Calculated properties

| formula | symmetry | system | functional | remark | isotropic ⁸⁹Y hyperfine coupling a [MHz] | axial ⁸⁹Y hyperfine coupling b (A∥ = a + 2b) [MHz] |
|---|---|---|---|---|---|---|
| cubic Y2O3 | Ia-3 | complex of substitutional Zr on the Y site and substitutional Zr on the Y site, charge -1, spin 1/2, on the Y site with 6 O at a mean 2.28 Å and the Y site with 6 O at a mean 2.28 Å, about C1 symmetry, nucleus: Y with 6 O at 2.25 to 2.36 Å, 3.76 Å from the atom with the most spin | HSE | hardly checked against measurements for such a metal; the isotropic part lacks core polarization | -2.70 | -1.38 |